Computed values

calcium peroxide in C2/c, yttrium-on-calcium substitution, Y doping level: 12.5% by BLYP => calculated width of the largest electronic gap close to E_F 1.476 eV, calculated HOMO-LUMO gap 0.000 eV
Al3PtHf3Ge2 in P-62m by SevenNet-0 (machine-learned potential) (remark: without LO-TO splitting) => highest optical phonon frequency at Γ 329 cm⁻¹
Sc2RuCo in Fm-3m by GGA-PBEsol => electronic density of states near the Fermi level (within about 0.4 eV) 0.808 states/eV per atom
GaAgV4C2 in P-6m2 by PBEsol+DMFT => highest long-lived on-site d-electron moment in the paramagnetic (PM) phase 0.156 Bohr magnetons, largest instantaneous d-shell magnetic moment 1.812 Bohr magnetons
sodium zinc arsenate in I-4, (100) surface plane, slab thickness = 5.1 Å by HSE06 hybrid DFT => calculated direct gap E_g,dir 5.004 eV
CaMn2Bi2 in P-3m1, Ga substituting for Mn, 1 in 12 by HSE06 hybrid DFT (remark: doubtful: the step to a band edge, which was taken from another method's bands, may not hold here) => calculated HOMO-LUMO gap 0.000 eV
HgB2C8N8 in P-3m1, sheet, 2 layers by HSE12+SOC => calculated bandgap energy 6.61 eV
InPt4Sc3 in R-3m, neutral scandium vacancy (14-fold site), 32-atom supercell, elemental reference states by HSE06 hybrid DFT (remark: doubtful: it includes the strain energy of another functional's geometry) => energy of formation 3.55 eV
ordered W0.75Mo0.25 in P4/mmm, neutral oxygen at an interstitial site, cell size N_atoms = 32 by r2SCAN meta-GGA => electronic density of states near the Fermi level (within about 0.4 eV) 0.477 states/eV per atom
TiPtSe3Te in P3m1, neutral Se-on-Te antisite, 24-atom cell by r2SCAN+D3(BJ) => average outward movement of the atoms coordinating the defect site -0.032 Å, maximum host-atom displacement Δr_max 0.100 Å
ordered Zr0.5Ti0.5Ta6W in Fm-3 by PBEsol+DMFT => highest long-lived on-site d-electron moment in the paramagnetic (PM) phase 0.106 Bohr magnetons, largest instantaneous d-shell magnetic moment 1.586 Bohr magnetons, quasiparticle mass enhancement factor m*/m_b 1.011
Ga3Pt3Y in R-3 by r2SCAN meta-GGA => electronic density of states near the Fermi level (within about 0.4 eV) 0.239 states/eV per atom